DFT results

| Crystal | Case | Method | Remark | Result |
|---|---|---|---|---|
| a free-standing (-111) film of 6 cation layers cut from monoclinic (P21/c) ZrO2 | bare, doped with 1 Al for Zr and 1 interstitial H per 44 Å² cell, dopants in the middle layers | PBEsol on r2SCAN+rVV10 geometries | not checked against measurements | solution energy (taking up corundum and H2O and giving off monoclinic ZrO2) 1.055 eV per Al; magnitude of the change on doping in the vacuum-level step 0.20 eV |
| freestanding HfO$_2$ membrane with (101) faces and 6 cation layers, derived from the tetragonal P42/nmc polymorph | indexed with a = 3.6 Å, b = 3.6 Å, c = 5.2 Å, clean slab, 2 Hf replaced by Al in the middle layers, with 1 O vacancy, per 45 Å² cell | r2SCAN+rVV10 | not checked against measurements; the doped film is only metastable | solution energy (taking up corundum and giving off monoclinic HfO2) 1.191 eV per Al; magnitude of the change on doping in the vacuum-level step 0.10 eV |